1. tetragonal Y$_2$ZrPd$_9$ in P4/mmm, tetragonal, neutral $\mathrm{Y_{i}}$ center, 24-atom cell, from the pure elements: PET-OMAD-S (machine-learned potential) ΔE$_f$ 7.67 eV
2. tetragonal HfPt$_9$Zn$_2$ in P4/mmm, tetragonal, neutral $\mathrm{Hf_{Zn}}$ center, 24-atom cell, from the pure elements: PBEsol ΔE$_f$ -3.13 eV
3. orthorhombic Sr$_4$RuGaO$_8$ in Cmmm, orthorhombic, neutral $\mathrm{Sr_{i}}$ center, 28-atom cell, from the pure elements: PBEsol (remark: not the ground state) ΔE$_f$ 1.27 eV
4. tavorite LiNiSO$_4$F, neutral $\mathrm{O_{i}}$ center, 32-atom cell, from the pure elements: HSE06 ΔE$_f$ 2.71 eV
5. Cd3HgZn3S7 in R3m, neutral Zn vacancy (site 1 of 3), 42-atom cell, from the pure elements: SevenNet-0 (machine-learned potential) ΔE$_f$ 3.58 eV
6. NaCl-type indium monotelluride, neutral $\mathrm{V_{Te}}$ center, 32-atom cell, In-rich: LDA (remark: doubtful: it includes the strain energy of another functional's geometry) ΔE$_f$ 1.24 eV
7. BaScAuSe3 in P21/m, neutral Au-on-Se antisite (next to 3 Au, 2 Ba and 1 Sc), 24-atom cell, from the pure elements: r2SCAN+SOC (remark: doubtful: it includes the strain energy of another functional's geometry) ΔE$_f$ 1.94 eV
8. Mg4IrRhSn2 in P-6m2, neutral Sn vacancy (next to 3 Rh), 32-atom cell, from the pure elements: PBEsol ΔE$_f$ 3.01 eV
9. triclinic Cd$_3$Zn$_3$STe$_5$ in P1, triclinic, neutral $\mathrm{V_{Te}}$ center (site 5 of 5), 24-atom cell, from the pure elements: r2SCAN+SOC (remark: doubtful: it includes the strain energy of another functional's geometry) ΔE$_f$ 2.75 eV
10. Ti6InBi in Pm-3, neutral Ti-on-In antisite, 32-atom cell, from the pure elements: r2SCAN ΔE$_f$ 0.37 eV
11. monoclinic Co$_3$NiGe$_8$ in C2, monoclinic, neutral $\mathrm{V_{Ge}}$ center (site 2 of 4), 36-atom cell, from the pure elements: HSE06 (remark: doubtful: it includes the strain energy of another functional's geometry) ΔE$_f$ 1.69 eV
12. La2Ir in P-3m1, neutral La interstitial, 27-atom cell, La-rich: r2SCAN ΔE$_f$ 1.86 eV
13. triclinic Ga$_7$P$_2$As$_3$Sb$_2$ in P1, triclinic, neutral $\mathrm{V_{Sb}}$ center (site 1 of 2), 28-atom cell, from the pure elements: r2SCAN ΔE$_f$ 2.99 eV
14. Ta4NbMo2C7 in Cm, neutral C vacancy (next to 1 Mo, 2 Nb and 3 Ta), 42-atom cell, from the pure elements: PBEsol ΔE$_f$ 0.23 eV
15. cubic SrPdAg$_4$ in F$\bar{4}$3m, cubic, neutral $\mathrm{Ag_{Pd}}$ center, 24-atom cell, from the pure elements: r2SCAN+rVV10 ΔE$_f$ 0.06 eV
16. tetragonal Pt$_5$CuP in P4/mmm, tetragonal, neutral $\mathrm{N_{i}}$ center, 28-atom cell, from the pure elements: r2SCAN+SOC (remark: doubtful: it includes the strain energy of another functional's geometry) ΔE$_f$ 2.09 eV